DFT results

We ran PBE on SnZnSe2 (R3m, #160) (remark: doubtful: it includes the strain energy of another functional's geometry) and found that its enthalpy of formation is -0.43 eV atom⁻¹.
When a neutral Al vacancy (V(Al)) (next to 11 Al and 1 Ni) in NiAl7 (P-1, #2) (32-atom supercell) is calculated with r2SCAN, the D(E) averaged from about 0.4 eV below to about 0.4 eV above E_F is 0.397 states/eV per atom.
We ran PBEsol on GeSi2C2Sn (I-4m2, #119) and found that its D(E) averaged from about 0.4 eV below to about 0.4 eV above E_F is 0.158 states/eV per atom.
When Pb substituting for In (Pb(In)) (site 3 of 3) in ordered In0.5Al0.5N (P3m1, #156) (1 out of 9) is calculated with PBEsol, the substitutional energy is 2.39 eV.
When neutral antisite Pt on the Mg sublattice (Pt(Mg)) in LiMgPt4 (P-6, #174) (36-atom supercell) is calculated with PBEsol, the mean outward displacement of first-shell atoms from the defect site is -0.020 Å and the maximum host-atom displacement Δr_max is 0.105 Å.
When a freestanding sheet of In6Se5S (Cm, #8) (number of layers: 1) is calculated with LDA (remark: doubtful), the conduction band minimum below the vacuum level is 4.59 eV.
We ran PBEsol on a neutral Ge-on-Si antisite (site 2 of 5) in Ge3Si5 (Cm) (32-atom cell) and found that its theoretical largest E_g near the Fermi energy is 0.445 eV and its theoretical gap between the highest occupied and lowest unoccupied levels is 0.445 eV.
When Heusler Ru2TiSn (Fm-3m) is calculated with LDA (remark: doubtful), the D(E) averaged from about 0.2 eV below to about 0.2 eV above E_F is 0.176 states/eV per atom.
When the (110) surface of rock-salt TiN (Fm-3m) (7.5 Å film) is calculated with PBEsol (remark: doubtful: it includes the strain energy of another functional's geometry), the surface energy is 3.00 J m⁻².
When a freestanding sheet of alpha-silver(II) fluoride (thickness of 2 layers) is calculated with rev-vdW-DF2, the electron work function is 7.07 eV.
We ran r2SCAN on a (100) slab of ordered PbS0.5Se0.5 (P4/nmm, #129) (thickness t = 8.5 Å) and found that its VBM depth below vacuum is 4.69 eV.
We ran LDA on AlInGa2S6 (R3, #146) and found that its incompressibility is 100 GPa.
When a (010) slab of ordered Ge0.5Sn0.5O2 (Cmmm, #65) (thickness t = 13.3 Å) is calculated with SevenNet-l3i5 (machine-learned potential), the surface energy is 0.93 J m⁻².
When a (010) slab of Sn2SiGe3 (Cm, #8) (8.5 Å thick hydrogen-passivated film) is calculated with PET-OMat-S (machine-learned potential), the surface energy referenced to the bulk and molecular H2 is 0.262 J m⁻².
When a (110) slab of NiO2 (nickel dioxide) (I4/m, #87) (thickness t = 13.3 Å) is calculated with PBEsol, the theoretical VBM–CBM gap is 0.00 eV.
When a (110) slab of SnSi2 (I4/mmm, #139) (thickness t = 4.7 Å) is calculated with PBEsol, the electron work function is 4.27 eV.